Computed values

We ran r2SCAN+rVV10, with independent particles on As2CuIn3Se2 (P-4m2) and found that its film's extinction coefficient k at 193 nm is 2.01, its film's refractive index n at 193 nm is 1.44 and its thickness for an optical density of 3 at 193 nm is 54 nm.

When C4NbTi3 (Cmmm) is calculated with r²SCAN, the bulk modulus is 276 GPa.